Simulation summary

Compound	System	Functional	Remark	Result
IrO₂(110) surface without adsorbates	recoil ejection of O from the surface, outward normal impulse on an outermost oxygen atom bound to the surface via 2 iridium neighbors, 1.20 nm² simulation cell at 0 K	r2SCAN+rVV10 on r2SCAN geometries	not checked against measurements; r2SCAN probably overstates the slab's magnetism	E_removal (neutral O to infinite separation, unrelaxed) 5.71 eV
Si₃Ge:Pb (P-4m2, [Pb] = 7.5×10²⁰ cm⁻³, 2.08% of Si sites)	ordered alloy, periodic neutral dopants, site beside 2 Si and 2 Ge, undoped r2SCAN lattice, site symmetry mm2, no SOC	r2SCAN meta-GGA	not checked against measurements; another form is close in energy, and other methods may prefer it	electron–dopant scattering potential (rms matrix element × cell volume) for states 0.57 Å⁻¹ apart and 0.21 eV from the band edge 44 eV Å³